We ran PBE0-D3(BJ)//ωB97X-D3(BJ) on the gas-phase ligand exchange SiBr4 + AlH(CH3)2 → SiHBr3 + Al(CH3)2Br (remark: not checked against measurements) and found that its transition-state enthalpy at 298 K (relative to the separated reactants, singlet path, step 1 of 2) is -12.7 kJ/mol.